RuO4 adsorbed on a full inhibitor layer of benzotriazole (bound by benzotriazole + NH2* → C6H4N3* + NH3; 3.4 per nm²), less one molecule per cell, on amorphous Si3N4 with 4.3 NH2 and 4.3 NH per nm² (1.16 nm² cell, gas at 10 Pa) was studied in transition-state theory on r2SCAN+rVV10 (remark: not checked against measurements; one patch of a glass that a learned potential made; the slab has a lower form; with estimated vibrations), where its log10(θ) at adsorption-desorption equilibrium for the intact molecule, 250 °C, reactions ignored equals -5.5.
Bis(ethylcyclopentadienyl)ruthenium adsorbed on a full inhibitor layer of (diethylamino)trimethylsilane (bound by SiMe3(NEt2) + H* → SiC3H9* + C4H11N; 2.8 per nm²) on amorphous SiO2 with 4.1 OH/nm² (1.45 nm² cell, gas at 10 Pa) was studied in transition-state theory on ωB97M-V//r2SCAN+rVV10 (remark: not checked against measurements; one patch of a glass that a learned potential made; the slab has a lower form; with estimated vibrations), where its log10(θ) at adsorption-desorption equilibrium for the intact molecule, 250 °C, reactions ignored equals -8.0.
(cyclopentadienyl)tris(dimethylamido)hafnium adsorbed on a full inhibitor layer of methanesulfonic acid (bound by MeSO3H → CH3SO3* + ½ H2; 6.1 per nm²), less one molecule per cell, on bare W(110) slab (1.48 nm² cell, gas at 10 Pa) was studied in transition-state theory on rev-vdW-DF2//r2SCAN+rVV10 (remark: not checked against measurements; with estimated vibrations), where its log10(θ) at adsorption-desorption equilibrium for the intact molecule, 250 °C, reactions ignored equals -9.3.
Within transition-state theory on r2SCAN+rVV10, TiCl4 adsorbed on bare Ru(0001) slab (1.01 nm² cell, gas at 10 Pa) is found to have a log10(θ) at adsorption-desorption equilibrium for the intact molecule, 250 °C, reactions ignored of 0.0.
Within transition-state theory on HSE06-D3(BJ)//r2SCAN+rVV10, butanoic acid adsorbed on amorphous Al2O3 with 7.2 OH per nm² (1.11 nm² cell, gas at 10 Pa) (remark: not checked against measurements; one patch of a glass that a learned potential made; the slab has a lower form) is found to have a log10(θ) at adsorption-desorption equilibrium for the intact molecule, 250 °C, reactions ignored of -0.6.
Trimethylaluminium adsorbed on amorphous HfO2 with 6.7 OH/nm² (1.19 nm² cell, gas at 10 Pa) was studied in transition-state theory on ωB97M-V//r2SCAN+rVV10 (remark: not checked against measurements; one patch of a glass that a learned potential made), where its log10(θ) at adsorption-desorption equilibrium for the intact molecule, 250 °C, reactions ignored equals 0.0.